Compound; Case; Method; Remark; Surface excess energy per unit area relative to the parent crystal and gaseous NH₃ at 0 K, averaged over both sides [J m⁻²]; Excess energy over bulk wurtzite (space group P63mc) and isolated NH₃ at 0 K [meV per cation]
a free-standing (0001) film of 6 cation layers cut from wurtzite (P63mc) AlN; 2×2 cell, with 1 × (NH2⁻ added on the positive face and H⁺ added on the negative face) per 33 Å² cell; LDA on r²SCAN+rVV10 geometries; "not checked against measurements; unsure, as the film's gap is nearly or fully closed in r2SCAN+rVV10; without spin, though a triplet is lower in r2SCAN+rVV10; includes the effect of the field from its faces' net charge; it may have no barrier to the lower form; only metastable"; 2.413; 418.2